Simulation summary

V_O–H complex near the a-ZrO2/a-Al2O3 interface, in the amorphous Al2O3, 5.2 Å away from interface 1 by TASK (remark: one site in one model; a metastable level in HSE06; includes a wider rearrangement of the stack; its depth differs with its charge; the same calculation in HSE06 missed its lab check) => thermodynamic charge-state transition energy (0/-1) measured from the valence band top of amorphous ZrO2 3.92 eV
missing O atom near the interface of amorphous ZrO2 with amorphous SiO2, within a-ZrO2, 1.3 Å beyond interface 2, first shell of 3 Zr by TASK (remark: one site in one model; one charge is only metastable; the glass itself may hold the carrier; the defect moves or rebonds away from this site; a nearby site is lower; a lower state of another sort isn't counted; a lower structure may be missing; the same calculation in HSE06 missed its lab check) => thermodynamic charge-state transition energy (+2/+1) measured from the valence band top of amorphous ZrO2 4.88 eV